DFT results

Crystal	Symmetry	System	Theory	Mean strain normal to the load axis [%]
In5AlN4P2	P3m1	-1% uniaxial strain along [11-20]	r2SCAN	0.335
Au5Zn	P-62m	-1% uniaxial strain along [0001]	r2SCAN	0.456
Ba3FeSn2O9	P-3m1, no. 164	+0.8% uniaxial strain along [11-20]	r2SCAN	-0.205
HfTe5	Cmcm, no. 63	-1.5% uniaxial strain along [001]	r2SCAN+D3(BJ)	0.266
IrAgCu2Al4	P3m1, no. 156	+0.8% uniaxial strain along [0001]	r2SCAN	-0.151
TaWMoN3	R3, no. 146	+0.75% uniaxial strain along [0001]	r2SCAN	-0.195
Ti2W7	P-3m1, no. 164	+2.4% uniaxial strain along [1-100]	r2SCAN	-0.843
URhAl	P-62m, no. 189	+1.5% uniaxial strain along [0001]	PBEsol	-0.658
cristobalite-type GeO2	P41212, no. 92	-1.6% uniaxial strain along [110]	PBEsol	0.335
Ta2W3	R-3m, no. 166	-4.5% uniaxial strain along [0001]	r2SCAN	1.546
Ce2Se2BrCl	P-4m2, no. 115	+1% uniaxial strain along [001]	PBEsol	-0.240
NbSn2S5Se	P3m1, no. 156	-0.75% uniaxial strain along [11-20]	r2SCAN+rVV10	0.187
NbS	P-6m2	+1.5% uniaxial strain along [1-100]	r2SCAN	-0.374
BaSrTl2I6	R3, no. 146	+3% uniaxial strain along [0001]	r2SCAN	-1.139
CrAu2Ni	I-4m2, no. 119	-2.4% uniaxial strain along [110]	PBEsol	0.707
BaB2O4	R3c	-1% uniaxial strain along [0001]	r2SCAN	0.140